First-principles data

Calculations on CuK4CsO2S [P4/mmm, no. 123] with HISS+SOC yield an average volume per atom of 28 Å^3/atom. With RPA@r2SCAN, we obtain for TaW2S2Se4 [P3m1] a ΔE_f of -0.6 eV/atom. With PET-OMat-S (machine-learned potential), we obtain for ZnAl4As4S [R3m] (+1.6% biaxial strain in the (0001) plane) a strain energy E_s of 5.262 meV per atom and an average in-plane stress (tensile positive) of 2.235 GPa. Calculations on AuNiIr4 [P4/mmm, no. 123] with HISS yield a calculated bandgap energy of 0.0 eV. Calculations on ZnAgCa4 [P4/mmm, no. 123] with HSE06 (remark: doubtful: it includes the strain energy of another functional's geometry) yield a ΔE_f of -0.1 eV/atom. Calculations on Ti3TaRu4 [P4/mmm] with EV93 yield a calculated bandgap energy of 0.0 eV. Calculations on ordered Na1.5Li0.5Te [P-4m2, no. 115] with SevenNet-l3i5+D3(BJ) (machine-learned potential) yield an elastic stiffness coefficient c44 of 8.61 GPa, a Poisson's ratio (Voigt–Reuss–Hill average) of 0.293, a polycrystalline longitudinal sound velocity of 3.074 km/s, a S-wave velocity of the polycrystalline material of 1.664 km/s and a Debye temperature derived from elastic moduli of 180.8 K. Calculations on VGe2W3 [P4/mmm, no. 123] with AM05 yield a density of states within about 0.2 eV of the Fermi energy of 0.630 states/eV per atom.